First-principles data

Q: What does PBE+D3 give for a neutral Te vacancy (site 1 of 4) in a sheet of BiSb3Se2Te4 (supercell size: 20 atoms) (remark: doubtful)?
A: The ionisation energy is 4.61 eV.

Q: What does DFT (PBE) give for a neutral Li vacancy in PdLi in No. 187 (supercell size: 36 atoms)?
A: The electronic DOS in a window of about ±0.4 eV centered on the Fermi energy is 0.317 states/eV per atom.

Task: estimate the DFT (PBEsol) result for the neutral vanadium self-interstitial in VGaRb4F12 in No. 164 (36-atom simulation cell, with respect to the elemental phases).
Answer: formation enthalpy -2.13 eV

Task: estimate the HSEsol result for 2H graphite (carbon).
Answer: theoretical HOMO-LUMO gap 0.000 eV